formula & system & method & remark & min E$_{seg}$ vs. substitutional solute in bulk Cu (E$_{seg}$ < 0: segregation favored) [eV] \\
\hline
Ag at the Σ11 (113)[1-10] symmetric tilt grain boundary in fcc Cu & one solute atom per 0.85 nm² & RPBE & the same calculation in r2SCAN missed its lab check & -0.21 \\